Calculated properties

the gas-phase reaction C2H4 → CH2CH + H | r2SCAN-D4//PBE0-D3(BJ) | molar enthalpy of reaction at 298 K: 439.4 kJ mol⁻¹